Q: What does r²SCAN give for Ag1 Ba3 Pd1 (#63)?
A: The mean atomic volume is 41 Å^3/atom.